Calculations on N on O's site next to Si on In's site in bixbyite In2O3 (space group Ia-3) (charge 0, on the In site with 6 O at 2.13 to 2.23 Å) with r²SCAN (remark: such values missed their lab check) yield an initial-state O 1s binding-energy shift from the perfect crystal (one atom 2.1 Å from the defect's centre, the lower in value of 2 sorts there) of 0.12 eV, an initial-state O 1s binding-energy shift from the perfect crystal (one atom 2.1 Å from the defect's centre, the higher in value of 2 sorts there) of 0.36 eV, an initial-state O 1s binding-energy shift from the perfect crystal (one atom 2.2 Å from the defect's centre) of 0.12 eV, an initial-state O 1s binding-energy shift from the perfect crystal (one atom 2.8 Å from the defect's centre) of -0.85 eV, an initial-state O 1s binding-energy shift from the perfect crystal (one atom 3.5 Å from the defect's centre, the lower in value of 2 sorts there) of -0.23 eV and an initial-state O 1s binding-energy shift from the perfect crystal (one atom 3.5 Å from the defect's centre, the higher in value of 2 sorts there) of 0.10 eV.
Calculations on the F-Sn pair (FO–SnHf) in monoclinic HfO₂ (space group #14) (charge -1, on the O site with 3 Hf at 2.04 to 2.14 Å) with r²SCAN (remark: such values missed their lab check) yield an initial-state O 1s binding-energy shift from the perfect crystal (one atom 3.2 Å from the defect's centre) of -0.08 eV, an initial-state O 1s binding-energy shift from the perfect crystal (mean over 2 atoms 3.4 Å from the defect's centre) of -0.21 eV, an initial-state O 1s binding-energy shift from the perfect crystal (one atom 3.5 Å from the defect's centre) of -0.25 eV, an initial-state O 1s binding-energy shift from the perfect crystal (mean over 2 atoms 3.6 Å from the defect's centre) of -0.08 eV, an initial-state O 1s binding-energy shift from the perfect crystal (one atom 4.5 Å from the defect's centre) of -0.37 eV and an initial-state O 1s binding-energy shift from the perfect crystal (one atom 5.0 Å from the defect's centre) of -0.39 eV.
Calculations on the O-O pair (Oᵢ–Oᵢ) in ordered Hf₀.₅Zr₀.₅O₂ (space group #7) (polar orthorhombic phase, Hf and Zr in alternate (001) planes, charge 0, on the O site with 2 Zr at 2.04 to 2.16 Å and 1 Hf at 2.13 Å) with r²SCAN (remark: such values missed their lab check) yield an initial-state O 1s binding-energy shift from the perfect crystal (mean over 2 atoms 1.4 Å from the defect's centre) of 2.23 eV, an initial-state O 1s binding-energy shift from the perfect crystal (one atom 1.7 Å from the defect's centre) of 2.24 eV, an initial-state O 1s binding-energy shift from the perfect crystal (one atom 2.1 Å from the defect's centre, the lower in value of 2 sorts there) of -0.14 eV, an initial-state O 1s binding-energy shift from the perfect crystal (one atom 2.1 Å from the defect's centre, the higher in value of 2 sorts there) of 2.05 eV, an initial-state O 1s binding-energy shift from the perfect crystal (one atom 3.0 Å from the defect's centre) of 0.14 eV and an initial-state O 1s binding-energy shift from the perfect crystal (one atom 3.1 Å from the defect's centre) of 0.15 eV.
With r²SCAN, we obtain for the Al-F pair (AlGa–FO) in monoclinic Ga₂O₃ (charge +1, on the Ga site with 6 O at 1.94 to 2.07 Å and the O site with 3 Ga at 1.84 to 1.94 Å) (remark: such values missed their lab check) an initial-state O 1s binding-energy shift from the perfect crystal (mean over 2 atoms 2.1 Å from the defect's centre, the lower in value of 2 sorts there) of 0.28 eV, an initial-state O 1s binding-energy shift from the perfect crystal (one atom 2.1 Å from the defect's centre, the higher in value of 2 sorts there) of 0.54 eV, an initial-state O 1s binding-energy shift from the perfect crystal (one atom 2.2 Å from the defect's centre) of 0.19 eV, an initial-state O 1s binding-energy shift from the perfect crystal (one atom 2.9 Å from the defect's centre) of 0.29 eV, an initial-state O 1s binding-energy shift from the perfect crystal (one atom 3.0 Å from the defect's centre) of 0.48 eV and an initial-state O 1s binding-energy shift from the perfect crystal (one atom 3.1 Å from the defect's centre) of 0.50 eV.
With r²SCAN, we obtain for the Al-vacancy pair (AlSi–VO) in quartz (O₂Si) (space group #154) (charge +1) (remark: such values missed their lab check; an unsure alignment) an initial-state O 1s binding-energy shift from the perfect crystal (one atom 2.3 Å from the defect's centre) of 1.26 eV, an initial-state Si 2p binding-energy shift from the perfect crystal (one atom 2.3 Å from the defect's centre) of 1.84 eV, an initial-state O 1s binding-energy shift from the perfect crystal (one atom 2.4 Å from the defect's centre) of 1.38 eV, an initial-state O 1s binding-energy shift from the perfect crystal (one atom 2.5 Å from the defect's centre) of 1.38 eV, an initial-state O 1s binding-energy shift from the perfect crystal (one atom 2.7 Å from the defect's centre) of 0.07 eV and an initial-state O 1s binding-energy shift from the perfect crystal (one atom 3.0 Å from the defect's centre) of 0.00 eV.
Calculations on Ge on Zr's site in monoclinic ZrO2 (space group P21/c) (charge -2) with r²SCAN (remark: such values missed their lab check) yield an initial-state O 1s binding-energy shift from the perfect crystal (one atom 1.9 Å from the defect's centre) of -0.21 eV, an initial-state O 1s binding-energy shift from the perfect crystal (one atom 2.0 Å from the defect's centre, the lower in value of 2 sorts there) of -0.37 eV, an initial-state O 1s binding-energy shift from the perfect crystal (one atom 2.0 Å from the defect's centre, the higher in value of 2 sorts there) of -0.24 eV, an initial-state O 1s binding-energy shift from the perfect crystal (mean over 2 atoms 2.6 Å from the defect's centre, the lower in value of 2 sorts there) of -0.81 eV, an initial-state O 1s binding-energy shift from the perfect crystal (one atom 2.6 Å from the defect's centre, the higher in value of 2 sorts there) of -0.65 eV and an initial-state O 1s binding-energy shift from the perfect crystal (one atom 2.7 Å from the defect's centre) of -0.82 eV.
With r²SCAN, we obtain for the F-vacancy pair (FO–VAl) in alpha-Al₂O₃ (space group #167) (charge -2) (remark: such values missed their lab check) an initial-state O 1s binding-energy shift from the perfect crystal (mean over 2 atoms 4.4 Å from the defect's centre) of -1.89 eV and an initial-state O 1s binding-energy shift from the perfect crystal (one atom 4.6 Å from the defect's centre) of -1.89 eV.
Calculations on an Au atom occupying a Sn lattice site (AuSn) in rutile O₂Sn (charge +1) with r²SCAN (remark: such values missed their lab check) yield an initial-state O 1s binding-energy shift from the perfect crystal (mean over 2 atoms 2.0 Å from the defect's centre, the lower in value of 2 sorts there) of 1.09 eV, an initial-state O 1s binding-energy shift from the perfect crystal (mean over 4 atoms 2.0 Å from the defect's centre, the higher in value of 2 sorts there) of 1.18 eV, an initial-state O 1s binding-energy shift from the perfect crystal (mean over 4 atoms 3.6 Å from the defect's centre) of 0.33 eV and an initial-state O 1s binding-energy shift from the perfect crystal (mean over 2 atoms 4.6 Å from the defect's centre) of 0.40 eV.
With r²SCAN, we obtain for the Sn-Zn pair (SnIn–ZnGa) in indium gallium zinc oxide (InGaZnO₄) (space group #10) (Ga and Zn ordered in rows, charge 0, on the In site with 6 O at 2.17 to 2.23 Å) (remark: such values missed their lab check) an initial-state O 1s binding-energy shift from the perfect crystal (one atom 1.0 Å from the defect's centre) of 0.12 eV, an initial-state O 1s binding-energy shift from the perfect crystal (one atom 2.2 Å from the defect's centre) of -0.44 eV, an initial-state O 1s binding-energy shift from the perfect crystal (mean over 2 atoms 2.5 Å from the defect's centre) of 0.41 eV, an initial-state O 1s binding-energy shift from the perfect crystal (mean over 2 atoms 3.0 Å from the defect's centre) of 0.38 eV, an initial-state O 1s binding-energy shift from the perfect crystal (mean over 2 atoms 3.1 Å from the defect's centre) of -0.46 eV and an initial-state O 1s binding-energy shift from the perfect crystal (one atom 3.8 Å from the defect's centre) of 0.40 eV.
Calculations on a Na atom occupying a Zn lattice site (NaZn) in zinc oxide (ZnO) (charge -1) with r²SCAN (remark: such values missed their lab check) yield an initial-state O 1s binding-energy shift from the perfect crystal (mean over 3 atoms 2.2 Å from the defect's centre, the lower in value of 2 sorts there) of -1.23 eV, an initial-state O 1s binding-energy shift from the perfect crystal (one atom 2.2 Å from the defect's centre, the higher in value of 2 sorts there) of -1.16 eV and an initial-state O 1s binding-energy shift from the perfect crystal (one atom 3.2 Å from the defect's centre) of -0.35 eV.
Calculations on the F-Y pair (FO–YTi) in anatase O₂Ti (space group #141) (charge 0) with r²SCAN (remark: such values missed their lab check) yield an initial-state O 1s binding-energy shift from the perfect crystal (mean over 2 atoms 2.1 Å from the defect's centre) of -0.14 eV, an initial-state O 1s binding-energy shift from the perfect crystal (mean over 2 atoms 2.7 Å from the defect's centre) of -0.26 eV, an initial-state O 1s binding-energy shift from the perfect crystal (mean over 3 atoms 3.1 Å from the defect's centre) of 0.03 eV, an initial-state O 1s binding-energy shift from the perfect crystal (one atom 3.2 Å from the defect's centre) of 0.05 eV, an initial-state O 1s binding-energy shift from the perfect crystal (one atom 3.4 Å from the defect's centre) of -0.31 eV and an initial-state O 1s binding-energy shift from the perfect crystal (mean over 2 atoms 3.8 Å from the defect's centre) of -0.01 eV.
Calculations on a F atom occupying an O lattice site (FO) in hexagonal La₂O₃ (charge +1, on the O site with 6 La at 2.73 Å) with r²SCAN (remark: such values missed their lab check) yield an initial-state O 1s binding-energy shift from the perfect crystal (mean over 6 atoms 3.1 Å from the defect's centre) of 0.15 eV, an initial-state O 1s binding-energy shift from the perfect crystal (mean over 3 atoms 3.9 Å from the defect's centre) of 0.12 eV and an initial-state O 1s binding-energy shift from the perfect crystal (mean over 6 atoms 5.1 Å from the defect's centre) of 0.18 eV.
With r²SCAN, we obtain for a vacant Hf site (VHf) in hafnon (HfO₄Si) (charge -2) (remark: such values missed their lab check) an initial-state O 1s binding-energy shift from the perfect crystal (one atom 1.9 Å from the defect's centre) of 1.56 eV, an initial-state O 1s binding-energy shift from the perfect crystal (mean over 2 atoms 2.2 Å from the defect's centre, the lower in value of 2 sorts there) of -2.00 eV, an initial-state O 1s binding-energy shift from the perfect crystal (one atom 2.2 Å from the defect's centre, the higher in value of 2 sorts there) of -1.77 eV, an initial-state O 1s binding-energy shift from the perfect crystal (one atom 2.3 Å from the defect's centre) of 2.05 eV, an initial-state O 1s binding-energy shift from the perfect crystal (one atom 2.4 Å from the defect's centre) of -1.38 eV and an initial-state O 1s binding-energy shift from the perfect crystal (one atom 2.5 Å from the defect's centre) of -1.80 eV.
With r²SCAN, we obtain for a P atom occupying a Si lattice site (PSi) in sinoite (N₂OSi₂) (charge +1) (remark: such values missed their lab check) an initial-state O 1s binding-energy shift from the perfect crystal (one atom 1.6 Å from the defect's centre) of 1.84 eV, an initial-state N 1s binding-energy shift from the perfect crystal (mean over 3 atoms 1.6 Å from the defect's centre) of 1.72 eV, an initial-state N 1s binding-energy shift from the perfect crystal (mean over 2 atoms 3.2 Å from the defect's centre) of 0.70 eV, an initial-state O 1s binding-energy shift from the perfect crystal (one atom 3.3 Å from the defect's centre) of 0.70 eV and an initial-state N 1s binding-energy shift from the perfect crystal (one atom 3.4 Å from the defect's centre) of 0.70 eV.
With r²SCAN, we obtain for an oxygen divacancy (VO–VO) in magnesium oxide (MgO) (charge 0) (remark: such values missed their lab check) an initial-state O 1s binding-energy shift from the perfect crystal (one atom 2.6 Å from the defect's centre) of 0.03 eV, an initial-state O 1s binding-energy shift from the perfect crystal (mean over 4 atoms 3.3 Å from the defect's centre) of 0.04 eV and an initial-state O 1s binding-energy shift from the perfect crystal (mean over 3 atoms 3.9 Å from the defect's centre) of 0.02 eV.